Formula & Symmetry & Case & Method & Remark & Result \\
\hline
Cu$_6$Ge$_5$O$_{14}$(CO$_4$) & P1 & - & r2SCANh & - & magnetic moment 0.00 μB/atom \\
ScTa$_3$C$_4$ & R$\bar{3}$m & - & GGA-PBEsol & - & shear modulus G 213 GPa; modulus of elasticity in tension 514 GPa \\
RbNbTe$_2$ & P6$_3$/mmc & (0001) surface plane & r²SCAN & may be polar & surface formation energy 0.75 J/m^2 \\
NaSiB$_3$ & R$\bar{3}$m & - & a learned potential, on slabs that it relaxed and DFT didn't & - & average surface energy of the equilibrium crystal shape from slabs relaxed with a machine-learned potential rather than DFT 1.71 J/m^2; surface area share of the dominant form in the equilibrium morphology (slabs relaxed by ML potential, not DFT) 40 %; equilibrium morphology flatness from MLFF-optimised slabs without DFT re-optimisation 1.39; Wulff shape elongation (MLIP-relaxed slabs, no DFT relaxation) 1; Wulff shape sphericity (MLIP-relaxed slabs, no DFT relaxation) 0.90 \\
Pb$_{26}$HgS$_{27}$ & Fm$\bar{3}$m & - & HSE & - & calculated band-gap energy 0.80 eV \\
Ba3Tb2O6 & P42/mnm & - & r²SCAN & - & E$_f$ -3.23 eV atom⁻¹ \\
Y$_2$Ti$_3$O$_7$S$_2$ & Amm2 & - & HSE & - & cell volume per atom 14.0 Å^3/atom \\
LiSi$_2$BO$_6$ & C2 & - & r²SCAN & - & bulk elastic modulus 55 GPa \\
Ga$_2$Ge$_2$O$_7$ & P$\bar{1}$ & (010) surface plane & r²SCAN & - & surface formation energy 1.04 J/m^2 \\
Zr$_3$Ir$_3$SiB$_2$ & P$\bar{6}$2m & - & r²SCAN & - & E$_f$ -0.96 eV atom⁻¹ \\
Ge(CN$_2$)$_2$ & P$\bar{4}$n2 & (221) surface plane & r²SCAN & - & surface formation energy 0.59 J/m^2 \\
Ca$_6$Zr$_7$Ti(BO$_3$)$_{14}$ & R$\bar{3}$ & - & r²SCAN & - & E$_f$ -3.12 eV atom⁻¹ \\